Calculated properties

## orthorhombic TiGaSb (1 0 0) [Fdd2, orthorhombic], 6.6 Å thick
rev-vdW-DF2 results
E_vac − EF: 4.27 eV

## hcp Ag (10-10) [P63/mmc, hexagonal], 9.9 Å thick
revPBE results
E_vac − EF: 4.08 eV
observed: Ag (phase not stated): work function 4.26 eV (relatively uncertain value, photoemission)

## LaNiBN [P4/nmm], (001) surface, 14.7 Å film
vdW-DF2 results
E_vac − EF: 2.04 eV

## L10 AuAg [P4/mmm], (101) surface, 7.2 Å film
PBEsol results
E_vac − EF: 4.93 eV